Simulation summary

formula & symmetry & system & functional & remark & result \\
\hline
Sb$_{4}$Se$_{3}$Te$_{3}$ & - & two-dimensional crystal & HSE06@PBE & - & calculated minimum direct band gap 1.280 eV \\
FeTi$_{2}$CSn & P4/mmm & - & PBE & not the ground state & near-Fermi-level density of states (DOS, window half-width ≈ 0.2 eV) 1.005 states/eV per atom; spin polarisation of the electronic states near the Fermi level -1.47 %; maximum spin magnetic moment on a single atom 1.934 μB \\